Computed values

Q: What does PBEsol on HSE06 geometries give for a V_Si-In_Si pair in silicon (charge 0, spin 1/2, about C2h symmetry, nucleus: Si with 3 Si at 2.35 to 2.38 Å and 1 In at 2.86 Å, with the most spin, mean of 2 alike) (remark: sensitive to the k-mesh)?
A: The net spin on the atom (in its Voronoi cell) is 0.142 electrons.

Q: What does TASK give for a Ga dangling bond (backed by three N) with Si in place of the Ga near the interface of Si3N4 on the polar faces of GaN (distance from interface 1 0.6 Å, within GaN, (0001) Ga-face in contact with Si₃N₄) (remark: one site in one model; the defect moves or rebonds away from this site; a nearby site is lower; its depth differs with its charge; the same calculation in HSE06 missed its lab check)?
A: The transition level above valence band of GaN (+2/+1) is 1.53 eV.

Q: What does r2SCAN+rVV10 give for Mo(110) with Ni in a quarter of its top layer (remark: the program warned about an electronic state; the added element's arrangement is assumed)?
A: The d-band centre of top-layer Mo relative to the Fermi level is -0.20 eV and the d-band centre of top-layer Ni relative to the Fermi level is -1.55 eV.

Q: What does rev-vdW-DF2 give for the elementary step CH₃O* + * → CH₃* + O* on Ru(0001) (remark: not checked against measurements)?
A: The reaction energy (each species adsorbed separately) is -1.00 eV.

Task: estimate the LDA on r2SCAN+rVV10 geometries result for a freestanding HfO₂ membrane with (112) faces and 6 cation layers, derived from the tetragonal P42/nmc polymorph (pristine surface, fixed symmetry, indexed using lattice parameters 3.6, 3.6 and 5.2 Å) (remark: not checked against measurements).
Answer: energy of the crystal that it was cut from relative to the bulk monoclinic (P21/c) phase 114.6 meV per cation

Q: What does r2SCAN+rVV10 give for a free-standing (001) film of 6 cation layers cut from monoclinic (P21/c) Hf0.5Zr0.5O2 (Hf and Zr in alternate planes, with 2 × (O added as a peroxide) on each face per 27 Å² cell) (remark: not checked against measurements; rough)?
A: The energy of a triplet state above the singlet is 3.0 eV.

Q: What does PBEsol give for a vacancy of N in rock-salt TiN in Fm-3m (remark: not checked against measurements)?
A: The isotropic principal value of the elastic dipole (positive if it expands the crystal) is -0.6 eV.

Q: What does r2SCAN+rVV10 give for SiH₄ adsorbed at the bare (110) facet of NiAl (molecular adsorption, coverage 1.08 nm⁻²) (remark: this method missed its lab check; partly dissociated, with a bond stretched by over 18%)?
A: The adsorption energy (negative if bound) is -1.18 eV.

Q: What does LAK give for BaIn₂Rh in Cmcm (r2SCAN-relaxed structure, a < c < b)?
A: The ballistic conductance per area (across the (001) plane) is 0.376 ×10¹⁵ S/m², the ballistic conductance per area (across the (100) plane) is 0.432 ×10¹⁵ S/m², the ballistic conductance per area (across the (010) plane) is 0.244 ×10¹⁵ S/m², the ballistic conductance per area (across the (110) plane) is 0.416 ×10¹⁵ S/m², the ballistic conductance per area (across the (101) plane) is 0.410 ×10¹⁵ S/m² and the ballistic conductance per area (across the (011) plane) is 0.356 ×10¹⁵ S/m².

Task: estimate the PBEsol on r2SCAN geometries result for an extra Mo atom in fluorosilicate glass (SiOF) with 7% F (mean over cells' lowest sites) (remark: not checked against measurements; the glass is a bond-switching model).
Answer: transition level above valence band (+3/+2) 0.24 eV, transition level above valence band (+2/+1) 2.12 eV and transition level above valence band (+1/0) 3.07 eV

Q: What does r2SCAN give for a substitutional nitrogen impurity (N_O) in low-density (5.24 g cm⁻³) amorphous InGaZnO₄ (charge -1, as a nitride ion, with N bonded to Zn at 1.92 Å, Zn at 1.95 Å, In at 2.15 Å, In at 2.26 Å) (remark: a learned potential made the glass)?
A: The highest harmonic wavenumber of the defect's atoms, with the host held is 559 cm-1 and the Bader charge of that N is -1.48 e.

Q: What does ωB97M-V//PBE0-D3(BJ) give for the gas-phase reaction ScBr3 + H2O → ScBr2(OH) + HBr (remark: not checked against measurements)?
A: The reaction enthalpy at 298 K is 20.5 kJ/mol, the Gibbs energy of reaction at 298 K and 1 bar is 16 kJ/mol, the Gibbs energy of reaction at 500 K and 1 bar is 12 kJ/mol and the Gibbs energy of reaction at 700 K and 1 bar is 7 kJ/mol.

Task: estimate the transition-state theory on r2SCAN+rVV10 result for the reaction [C7H7N]H* + Hf(NMe2)4 → [C7H7N]Hf(NMe2)3* + HNMe2 (Hf(NMe2)4 = tetrakis(dimethylamido)hafnium) at a full inhibitor layer of p-toluidine (bound by toluidine → C7H8N* + ½ H2; 2.0 per nm²) on clean W(110) (surface cell area 1.48 nm², p = 10 Pa) (remark: not checked against measurements; with estimated vibrations).
Answer: Arrhenius activation energy of the reaction from the adsorbed state (250 °C) 0.47 eV, log10 of the prefactor of the reaction from the adsorbed state in s⁻¹ (250 °C) 8.5, log10 of the rate constant of the reaction from the adsorbed state in s⁻¹ (250 °C) 4.0, log10 of the reverse rate constant in s⁻¹ (250 °C) 7.3 and log10 of the reaction probability per collision (250 °C) -6.8

Task: estimate the transition-state theory on rev-vdW-DF2//r2SCAN+rVV10 result for the reaction Ge2H6(g) + H* → GeH3* + GeH4(g) (exchange with a surface group; the two bonds swap partners) at a surface Si atom on H-terminated Si(001)-(2×1) with one subsurface P atom directly below the reaction site (surface cell area 2.36 nm²) (remark: not checked against measurements; a lower path may exist; its electronic state is in doubt).
Answer: log10 of the rate constant of crossing the barrier in s⁻¹ (from the adsorbed state, 800 °C) 5.7

Q: What does r2SCAN+rVV10//rev-vdW-DF2 give for the dissociation of SiH₃SiH₂* into SiH₃* and SiH₂* on the Co/Si-terminated CoSi(100) surface precovered with 12.8 Si atoms per nm² (1.17 nm² surface supercell) (remark: not checked against measurements; the slab's lower magnetic state isn't used)?
A: The reaction energy (each species adsorbed separately) is -0.27 eV.

Task: estimate the TASK on r2SCAN geometries result for SnO2 (P42/mnm) with As on 6.25% of the Sn sites (1.7×10²¹ cm⁻³) (periodic array of neutral dopants, at the undoped r2SCAN lattice, no spin-orbit coupling) (remark: not checked against measurements).
Answer: spectral weight kept by the unfolded band (at the Fermi surface) 51 %, share of the band on As (at the Fermi surface) 23 % and share of the band on the replaced atom before doping (at the Fermi surface) 3.3 %